Formula, Space group, Case, Method, Remark, Result
methyl-functionalized amorphous SiO2 (model of SiOCH) with 2.8 Si-CH3/nm² and 1.4 OH/nm², -, "dichlorobis(cyclopentadienyl)hafnium adsorbed, simulation cell cross-section 1.45 nm²", r2SCAN+rVV10, one patch of a glass that a learned potential made; the slab may have a lower form, "d(Cl_ads–H_surf), shortest 2.12 Å; Bader net charge of the adsorbate 0.04 e"
unimolecular decomposition of C3F3(g) to CFCCF(g) and F(g), -, parent molecule: trifluoropropargyl radical, PBE0-D3(BJ)//ωB97X-D3(BJ), not checked against measurements; a ground state's spin is unsure, dissociation energy at 0 K 4.93 eV
cubic BN, -, "interstitial H atom, in the most stable geometry along its diffusion pathway", HSE06, not checked against measurements, "min eig(Pij), elastic dipole tensor, q = +1, EF − E_VBM = 0 (positive for expansion) 3.4 eV; intermediate principal double-force moment of the defect (elastic dipole, positive = expansive), charge +1, Fermi level at the top of the valence band 5.6 eV; P_max(q = +1, EF = E_VBM), largest eigenvalue of the elastic dipole tensor (positive = expansion) 21.2 eV"
amorphous In-Ga-Zn-O (In:Ga:Zn = 2:1:1), -, "In atom (bonded to 5 O and 1 H; to 6 O without the defect; 2.07 Å from the defect) at interstitial H (charge -1; as H on metal; nearest metals Zn at 1.7 Å, Zn at 1.8 Å, In at 2.1 Å, In at 3.1 Å and In at 3.3 Å)", r2SCAN, "such values missed their lab check, which had only other elements; a learned potential made the glass; usually not the lowest form at this charge", indium-115 quadrupolar coupling C_Q -169 MHz; asymmetry ηQ of the quadrupole coupling tensor 0.84
an interstitial O2 molecule in amorphous In-Zn oxide (In:Zn = 1:2), -, "at a site beside a void where it rests at charge 0 as a triplet O2 molecule, with O bonded to Zn at 2.17 Å, Zn at 2.43 Å, and O bonded to no metal", HSE06, "a learned potential made the glass; not checked against measurements, and a related check on crystals missed; one site in one model", E_CBM - E(0/-2) 0.52 eV; E_CBM - E(0/-1) 0.96 eV; E_CBM - E(-1/-2) 0.08 eV
isolated Au atom on a suspended pristine 1H-WS2 monolayer, -, -, rev-vdW-DF2 on r2SCAN+rVV10 geometries, not checked against measurements, through-sheet diffusion barrier from where the atom lands 7.22 eV
bare Cu(111), -, "HfCl4 adsorbed on a full inhibitor layer of HCOOH (bound by HCOOH → CHO2* + ½ H2; 6.7 per nm²), 1.48 nm² cell", rev-vdW-DF2//r2SCAN+rVV10, "not checked against measurements; the inhibitors move aside, over an unknown barrier", "molecular adsorption energy, E(surface + molecule) − E(surface) − E(molecule) -1.46 eV"
YAl3N4, Cm, "interstitial P, an ordered alloy", DD-RSH-CAM, this charge state isn't settled, nearest-neighbor P-N distance (charge state -1) 1.66 Å
hydroxylated m-ZrO2(-111) slab carrying 4.5 bridging OH per nm², -, "tricarbonyl(trimethylenemethane)ruthenium adsorbed on a full inhibitor layer of trimethoxy(propyl)silane (bound by Si(nPr)(OMe)3 + H* → SiC5H13O2* + CH4O; 2.3 per nm²), simulation cell cross-section 1.33 nm²", optB88-vdW//r2SCAN+rVV10, not checked against measurements; includes a rearrangement of the surface, "molecular adsorption energy, E(surface + molecule) − E(surface) − E(molecule) -0.58 eV"
gaseous Y(EtCp)2, -, name: bis(ethylcyclopentadienyl)yttrium, ωB97M-V//ωB97X-D3(BJ), spin-contaminated, anion relaxation energy (E_relaxed − E_neutral geometry) -0.09 eV
alpha-phase Al2O3 with a clean exposed (0001) plane, -, "ordered monolayer of the sulfonic acid C12H26O3S (R-SO3H → RSO3* + H*, R = dodecyl, H* on a surface anion), 2-molecule cell, 3.41 molecules/nm²", rev-vdW-DF2, this kind of calculation missed its lab check, "adlayer thickness from the outermost atom of the uncoated surface to that of the adsorbates, disregarding hydrogen 12.7 Å"
amorphous In-Ga-O with In:Ga = 3:1, -, "In atom (bonded to 6 O at 2.08 to 2.51 Å), sample 4, generated by quenching, no defect introduced", r2SCAN, "such values missed their lab check, which had only other elements; a learned potential made the glass", indium-115 quadrupolar coupling C_Q -148 MHz; asymmetry ηQ of the quadrupole coupling tensor 0.16
the gas-phase dissociative electron attachment e⁻ + CH2(SiMe3)2 → (CH3)2SiCH2Si(CH3)3⁻ + CH3, -, parent molecule: bis(trimethylsilyl)methane, B2GP-PLYP-D3(BJ)//ωB97X-D3(BJ), not checked against measurements, 0 K thermochemical limit for the reaction 2.89 eV
L12 Cu3Au, Pm-3m, after r2SCAN structural relaxation, PBEsol + Boltzmann transport with a constant relaxation time, the same calculation in r2SCAN missed its lab check on Hall coefficients for a constant mean free path; the mean Hall coefficient's sign depends on the scattering that is assumed, weak-field ordinary Hall coefficient at 295 K 0.164 ×10⁻¹⁰ m³/C
SO4²⁻ anion in an aqueous medium, -, "singlet; ligand, in any protonation state: sulfate", B3LYP-D4/C-PCM with 12 explicit outer waters, -, average number of H-bonds donated to outer-shell waters 0.0; mean H-bond count with outer waters (solute as acceptor) 9.7
2H-WS2, -, "substitutional Re on the W site, growth conditions Δμ_Re = 0 eV and Δμ_W = 0 eV, measured from the elemental solids or gases", r2SCAN+rVV10 with HSE06 band edges, not checked against measurements, ΔEf(q = +1) with the Fermi energy at the VBM 0.81 eV; ΔEf(q = -1) with the Fermi energy at the VBM 3.39 eV
the gas-phase reaction SeMeBr → SeMe + Br, -, -, a collision-limit estimate on ωB97M-V//PBE0-D3(BJ), not checked against measurements, upper limit of log10 k∞ (k∞ in s⁻¹) at 200 °C -6.6; upper limit of log10 k∞ (k∞ in s⁻¹) at 300 °C -2.7; upper limit of log10 k∞ (k∞ in s⁻¹) at 400 °C 0.0
Si_ad on Si-terminated IrSi(011) (MnP type), -, "unreconstructed, termination with the lowest surface energy", RPBE, "the same calculation in r2SCAN missed its lab check on pure metals' adatoms; the perfect crystal would probably distort at 0 K; the crystal distorts easily, so it may depend on the cell", migration energy Em for motion along [100] 1.29 eV; Em (⊥ [100]) 0.43 eV
gas-phase dissociative ionization e⁻ + SiH(NHtBu) → SiH + NHtBu⁺ (rearranged) + 2 e⁻, -, -, r2SCAN-D4//ωB97X-D3(BJ), not checked against measurements, 0 K thermochemical limit for the reaction 9.18 eV
C + S dissociation channel of the isolated CS molecule, -, -, ωB97M-V//ωB97X-D3(BJ), not checked against measurements, dissociation energy at 0 K 7.35 eV
reaction chd* → cyclo[CH2CHCHCHCHCH]* + H* on Si-terminated Mo3Si(110), -, "chd: 1,3-cyclohexadiene", harmonic transition-state theory on rev-vdW-DF2, this method missed its lab check on barriers, "log10(k1/s⁻¹), forward step, T = 200 °C 6.5; log10(k1/s⁻¹), forward step, T = 300 °C 7.6; log10(k1/s⁻¹), forward step, T = 400 °C 8.4; log10 of the reverse reaction rate per site in s⁻¹ at unit coverages and 300 °C 8.1; log10 of the fraction of gas-phase collisions with the surface that lead to reaction at 300 °C 0.0"
"(Zn, Zr)-codoped w-GaN with Zn on 25% and Zr on 25% of cation sites", -, "σ = 0, monodomain, single SQS configuration, Ga24Zn12Zr12N48", HSE06, not checked against measurements, stiffness tensor element c11 266 GPa; stiffness tensor element c12 132 GPa; stiffness tensor element c13 115 GPa; stiffness tensor element c33 203 GPa; stiffness tensor element c44 74 GPa
"Si(100)-(2×1), with one H on each dimer atom", -, "surface Si atom (bonded to H and 2 Si, and to C of the adsorbate; 0.1 Å above the adsorbate-free surface's top heavy atom; one of 2 alike) beside reacted CO (inserted into a surface Si-Si bond), coverage 0.85 per nm²", HSE06 ΔSCF on r2SCAN+rVV10 geometries, other products may be lower, "EB(Si 2p3/2) (adsorbate-free surface E_vac = 0, calibrated to one experimental line) 104.22 eV; ΔBE(Si 2p3/2) vs. the substrate peak 0.31 eV"
InGaZnO4, P2/m, "Zn antisite on the Ga site, Ga and Zn ordered in rows, charge 0, spin 1/2, about Cs symmetry, nucleus: Ga with 5 O at 1.88 to 2.00 Å, 1.94 Å from the atom with the most spin", PBEsol on HSE06 geometries, -, ⁶⁹Ga quadrupolar coupling constant CQ 16.1 MHz; N↑ − N↓ in the atom's Voronoi cell -0.005 electrons
CaF2, Fm-3m, substitutional Ti on the Ca site, r2SCAN with HSE06 band edges, this method missed its lab check, most positive stable charge state 2 e
(0001) face of bare cobalt, -, "ordered monolayer of the carboxylic acid C9H18O2 (R-COOH → RCOO* + ½ H2, R = octyl)", optB88-vdW on rev-vdW-DF2 geometries, "not checked against measurements; a small difference, which magnifies errors", grafting energy per additional molecule between grafting densities of 3.81 and 4.76 nm⁻² (negative = favourable) -2.1 eV; grafting energy per additional molecule between grafting densities of 4.76 and 5.44 nm⁻² (negative = favourable) -1.6 eV
the gas-phase reaction ZrI(OMe)3 → Zr(OMe)3 + I, -, -, a collision-limit estimate on CCSD(T)//PBE0-D3(BJ), not checked against measurements, upper limit of log10 k∞ (k∞ in s⁻¹) at 200 °C -22.1; upper limit of log10 k∞ (k∞ in s⁻¹) at 300 °C -15.1; upper limit of log10 k∞ (k∞ in s⁻¹) at 400 °C -10.2
reaction Ru(CH2CHCHCH2)(PhEt)* + O* → Ru(CH2CHCHCH2)* + cyclo[C(CH2CH3)(O)CHCHCHCHCH]* on Ru(0001), -, PhEt: ethylbenzene, optB88-vdW//rev-vdW-DF2, "the same calculation in rev-vdW-DF2 missed its lab check; the path may rise further; only an estimate, as no saddle converged", activation energy Ea (reference: reactants adsorbed separately) 1.69 eV
elementary step SiHOC(CF3)(CHC(CF3)(O))* → SiOC(CF3)(CHC(CF3)(O))* + H* over the Rh(111) slab, -, -, optB88-vdW//rev-vdW-DF2, not checked against measurements, reaction energy with each species adsorbed separately -0.12 eV
the gas-phase dissociative ionization e⁻ + SiF3(dmp) → SiF3 + dmp⁺ (rearranged) + 2 e⁻, -, dmp: 3-dimethylaminopropyl, B2GP-PLYP-D3(BJ)//ωB97X-D3(BJ), not checked against measurements, 0 K thermochemical limit for the reaction 9.22 eV
amorphous In2O3, -, "O atom (neighbours In at 2.14 Å (which has 5 O), In at 2.16 Å (5 O), In at 2.18 Å (6 O), In at 2.24 Å (5 O)), defect-free, quenched sample 1, 1 eV broadening, energy scale calibrated to ZnO's measured peak", r2SCAN with a full core hole, not checked against measurements; a learned potential made the glass, O K-edge XAS peak cross-section (1st of 4 peaks) 1.08 Mb; O K-edge XAS peak cross-section (peak 2 of 4) 0.90 Mb; O K-edge absorption cross section at the 3rd of 4 peaks 0.35 Mb; O K-edge absorption cross section at the 4th of 4 peaks 0.33 Mb
the gas-phase reaction SbF → Sb + F, -, -, a collision-limit estimate on ωB97M-V//PBE0-D3(BJ), not checked against measurements, upper limit of log10 k∞ (k∞ in s⁻¹) at 200 °C -29.6; upper limit of log10 k∞ (k∞ in s⁻¹) at 300 °C -21.8; upper limit of log10 k∞ (k∞ in s⁻¹) at 400 °C -16.4